First-principles data

[RPBE] ordered Sc0.5In0.5N [R-3m], V_N⁰ center, supercell size: 28 atoms (remark: doubtful): cell spin magnetic moment = 0.281 Bohr magnetons, maximum atom-resolved spin moment = 0.027 Bohr magnetons
[PBE0@PBE] ordered Mg0.5Zn0.5O [P3m1]: theoretical electronic band gap = 4.3 eV; vs lab value: Mg0.5Zn0.5O (alloy): band gap = 4.5 eV (film, metastable solid solution)
[PBEsol] ordered InTe0.75S0.25, two-dimensional crystal (remark: doubtful): electron affinity = 3.8 eV
[HSE06@PBE] In2AlAs3 [I-4m2]: theoretical smallest direct gap = 0.769 eV